Calculated properties

compound	symmetry	case	functional	remark	result
amorphous InZnO_x (In/Zn = 1/2)	-	Zn atom (bonded to 4 O; 2.40 Å from the defect) at interstitial H (charge -1; as a hydroxyl; nearest metals Zn at 2.2 Å, Zn at 2.4 Å, Zn at 2.5 Å, Zn at 2.5 Å and Zn at 2.6 Å)	r2SCAN meta-GGA	not checked against measurements; a learned potential made the glass; it may ionize in a larger cell; metals trap two of the electrons, and in HSE06 such forms are almost never as stable as charge +1; includes a lasting rearrangement of the glass; without the cell's charged background, about 0.2 eV higher per unit of positive charge; with the core hole its sign may differ	Zn 1s XPS binding energy shift (initial-state approximation) referenced to the mean of all Zn sites in the defect-free film 0.20 eV; initial-state Zn 1s core-level binding energy shift relative to the same atom in the defect-free structure 0.23 eV
gas-phase ion-pair formation e⁻ + LaH(OEt)2 → La(OEt)2⁺ + H⁻ + e⁻	-	-	r2SCAN-D4//ωB97X-D3(BJ)	not checked against measurements	thermochemical onset at 0 K 6.73 eV
bare a-Al2O3 surface	-	F atom (bonded to W, and to Al of the surface; one of 2 alike) of intact adsorbed WF6, surface coverage 0.90 nm⁻²	r2SCAN ΔSCF on r2SCAN+rVV10 geometries	not checked against measurements; one small patch, and a learned potential made the glass; partly dissociated, with a bond stretched by over 18%; at best metastable, as a reacted form is lower	ΔBE(F 1s) vs. F bonded to W in WF6(g) -1.08 eV; F 1s binding-energy shift excluding final-state relaxation, relative to F bound to W in gaseous WF6 -0.76 eV; final-state relaxation contribution to the F 1s chemical shift from fluorine bonded to tungsten in the free WF6 molecule -0.32 eV
Ti at the Σ5 (310)[001] symmetric tilt grain boundary in bcc W	-	segregant areal density 1.26 nm^-2	RPBE	the same calculation in r2SCAN missed its lab check; the solute's site lies off the boundary plane	E_seg at the most stable site (reference: most stable site in bulk W, negative = bound) 0.13 eV
precursor complex of the gas-phase proton-transfer ligand exchange Co(acac)2 + (CH3)3CNH2 → Co((CH3)3CNH)(acac) + Hacac	-	quartet; Hacac: acetylacetone (enol), acac: acetylacetonate	ωB97X-D3(BJ)	-	S − ΣS(free reactants) at 298 K, 1 bar -162.0 J/(mol K); Hirshfeld charge of the first reactant fragment -0.23 e; α minus β electron population on the first reactant's atoms 2.94
GaN	P6_3mc	cleavage along a (10-10) plane decorated with H interstitials, wurtzite-type, 1 H per planar primitive cell (6.04 at./nm²), electrically neutral cell, fracture through the 1.84 Å gap between atomic planes, Ga and N in the outermost layer of each face	HSE06 on r2SCAN geometries	not checked against measurements; the guests shear the closed cell, which makes the changes in the works too low	change in relaxed ideal work of fracture per H atom (energy at the new surface minus that in the bulk, negative if embrittling) -3.04 eV; relative change in relaxed cleavage energy compared with the pristine crystal -82.1 %; energy per unit cross-sectional area to cleave into two relaxed surfaces 0.643 J/m²
gaseous ZrCl3(NH2)	-	name: amidotrichlorozirconium	binary-encounter-Bethe (BEB) theory on G0W0 levels//ωB97X-D3(BJ)	not checked against measurements	electron-impact ionisation rate coefficient for Maxwellian electrons at kT = 2 eV 3.2e-16 m³/s; electron-impact ionisation rate coefficient for Maxwellian electrons at kT = 3 eV 3.1e-15 m³/s; electron-impact ionisation rate coefficient for Maxwellian electrons at kT = 5 eV 2.3e-14 m³/s; electron-impact ionisation rate coefficient for Maxwellian electrons at kT = 10 eV 1.2e-13 m³/s
rhombohedral YOF	R-3m	Br on F's site	r2SCAN with HSE06 band edges + a polaron self-interaction correction	a charge may not be stable	ZPL position for electron capture by a center of charge +1 5.32 eV; structural relaxation energy after a defect of charge +1 captures an electron 1.49 eV; average phonon energy for electron capture in charge state +1 42 meV; lower bound on the Huang–Rhys factor S for electron capture in charge state +1 35.5; classical electron capture barrier for charge state +1 2.47 eV; photoluminescence linewidth at room temperature for recombination of a conduction-band electron with the defect in charge state +1 0.72 eV
W grain-boundary diffusion in fcc Rh along the Σ5 (210)[001] symmetric tilt boundary	-	-	r2SCAN meta-GGA	this method missed its lab check	energy of substitutional W above the most favourable W configuration there 0.00 eV; energy of the W–vacancy pair on the Rh lattice sites above the W ground-state configuration there 1.06 eV; energy penalty for W as an interstitial or interstitialcy relative to its most stable state there 1.17 eV
SnO2 glass	-	one N2 molecule	transition-state theory on PBE0-D3(BJ) on r2SCAN+rVV10 geometries	not checked against measurements; a learned potential made the glass; for the intact gas, which may also react with the glass; uncertain by an order of magnitude or more; a real film may be far more permeable; in some cells a lower path may be missing, or what the saddle joins is unconfirmed, or the top is approximate, as no saddle converged	5-cell median of log₁₀ permeability at 25 °C in the dilute limit, with permeability in mol·m/(m²·s·Pa) -98.9; 5-cell median of log₁₀ permeability at 200 °C in the dilute limit, with permeability in mol·m/(m²·s·Pa) -68.2; 5-cell median of log₁₀ permeability at 400 °C in the dilute limit, with permeability in mol·m/(m²·s·Pa) -52.6
diamond-cubic Ge	Fd-3m	Ga on Ge's site next to a vacancy of Ge, at the measured lattice, charge 0, spin 1/2, about Cs symmetry, nucleus: Ge with 4 Ge at 2.45 to 2.46 Å, 6.29 Å from the atom with the most spin, mean of 2 alike	r2SCAN on HSE06 geometries	sensitive to the k-mesh	N↑ − N↓ in the atom's Voronoi cell 0.018 electrons
the reaction Ru(CH3C(CH2)CH3)Cl3* → RuCl3* + CH3C(CH2)CH3* on Al/Ru-terminated RuAl(110)	-	-	r2SCAN+rVV10//rev-vdW-DF2	this method puts whole depositions too far uphill; the slab's lower magnetic state isn't used	energy of reaction with all species adsorbed separately 0.15 eV
amorphous In-Ga-Zn-O (In:Ga:Zn = 2:1:3)	-	O atom (bonded to 4 Zn; 3.42 Å from the defect) at an O vacancy (charge +2; the missing O was bonded to 2 In and 2 Zn; nearest metals In at 2.3 Å, In at 2.6 Å, Zn at 2.7 Å, Zn at 3.0 Å and Zn at 3.1 Å)	r2SCAN meta-GGA	such values missed their lab check; a learned potential made the glass	¹⁷O quadrupolar coupling constant C_Q -2.29 MHz; η (EFG) 0.52
elementary step RuCl2(CO)3* → RuCl2(CO)2* + CO* on Ru(0001) at an O precoverage of 7.9 nm⁻²	-	lateral cell area: 1.02 nm²	rev-vdW-DF2	-	TS Ru···C distance (bond cleavage) 3.25 angstrom; magnitude of the imaginary vibrational wavenumber at the saddle point, slab kept rigid 61 cm-1; Bader charge on the adsorbate in the transition state (net) -0.73 e; ZPE correction to E_a,fwd -0.01 eV
clean β-Si3N4(10-10) surface	-	Ga atom (in CH3Ga; bonded to C, and to 2 N of the surface) of reacted GaMe3 (split into CH3Ga (on N) and 2 × CH3 (on Si)), surface coverage 0.76 nm⁻²	r2SCAN+rVV10	other products may be lower	interatomic distance between bonded Ga and C atoms 1.92 angstrom; adsorbate–substrate bond distance d(Ga–N) 1.89 angstrom; height h above the top non-H atom of the adsorbate-free slab 1.2 angstrom
one adsorbed Al atom on a (111)-oriented Pt substrate compressed by 3% along both in-plane directions	-	-	r2SCAN+rVV10	-	minimum adatom–Pt distance at the TS of the lowest-barrier hop 2.35 angstrom; Δz from the clean surface's topmost atom, at the saddle point of the hop with the lowest activation energy 1.88 angstrom; atoms-in-molecules (AIM) charge at the saddle point of the minimum-barrier hop 1.44 e; magnitude of the Hirshfeld atomic spin population N↑ − N↓ of the adatom at the easiest hop's saddle point 0.18 μ_B